Calculations on Ru-site P at the commensurate RuAl(110)/3C-SiC(111) heterointerface, Si-terminated on the SiC side (1 solute per 1.64 nm², 13:20 surface unit cell match, twist angle 16.1°, SiC strain 0.8% and -1.3%) with GGA-PBEsol (remark: not checked against measurements; an idealized interface, with no sites tried inside the SiC) yield a min E_seg vs. substitutional solute in bulk RuAl (E_seg < 0: segregation favored) of -1.00 eV.
Calculations on the removal of one surface atom as GaF3(g) on rearranged form of amorphous InGaZnO4 with OH, after adsorbing 5.2 HF per nm² (1.16 nm² cell) with RPBE//r2SCAN+rVV10 (remark: not checked against measurements; a rebuilt layer, which a real surface needn't reach; an upper bound; one patch of a glass that a learned potential made) yield a removal energy at the easiest site found, with any ligands taken from the surface of 2.56 eV.
Calculations on [GeF4(OH)(H2O)]⁻ in aqueous solution (singlet state, octahedral geometry) with ωB97M-V/SMD//B3LYP-D4 with no outer waters yield a q_IAO(Ge) of 1.85 e, a mean IAO charge of the coordinated fluorine atoms of -0.63 e, a net charge of the coordinated OH group in the intrinsic atomic orbital basis of -0.52 e, a net charge of the inner-sphere water molecule in the intrinsic atomic orbital basis of 0.21 e and an IAO partial charge of the most positively charged hydrogen atom of 0.442 e.
Calculations on an N atom (in C10H31N5Ta; bonded to H, 2 C and Ta) of reacted Ta(NMe2)5 (turned into C10H31N5Ta (with H from the slab, on O)) on OH-terminated α-cristobalite SiO2(101) bearing 4.9 single Si–OH groups per square nanometer (at a coverage of 0.61/nm²) with r2SCAN ΔSCF on r2SCAN+rVV10 geometries (remark: its lab check passed, but had no case like this; other products may be lower) yield a N 1s binding energy (referenced to the vacuum level of the adsorbate-free surface, calibrated to one measured line) of 405.12 eV.